formula & space group & system & functional & remark & volume [Å³ per atom] \\
\hline
monoclinic MoP$_2$ & C2/m, No. 12 & under uniaxial strain of -2.4% in the [001] direction & PET-OMat-S (machine-learned potential) & - & 15 \\
monoclinic C$_{12}$H$_{10}$S$_2$ & P2$_1$/c, No. 14 & - & r2SCAN+D4 & - & 11 \\
cubic PbSnZr$_6$ & Pm$\bar{3}$, No. 200 & - & GGA-PBEsol & - & 22 \\
AlB2-type Ga$_2$Ba & - & - & GGA-PBEsol & - & 28 \\
rhombohedral Y$_3$C$_2$ & R$\bar{3}$m, No. 166 & under an applied pressure of 1.5 GPa & GGA-PBEsol & - & 20 \\
orthorhombic Ta$_2$NaKO$_6$ & Amm2, No. 38 & under an applied pressure of 5 GPa & GGA-PBEsol & - & 12 \\
rhombohedral ZnMg$_4$S$_5$ & R3m, No. 160 & under uniaxial strain of +0.75% in the [11$\bar{2}$0] direction & r²SCAN & - & 22 \\
cubic SnCoAu$_2$ & Fm$\bar{3}$m, No. 225 & - & GGA-PBEsol & not the ground state & 17 \\